compound & space group & theory & calculated band-gap energy [eV] \\
\hline
InN2Sc & Pmma, #51 & HSE06 & 1.95 \\
CdInKMgS2Se2 & C2, #5 & evGW0@r2SCAN & 3.03 \\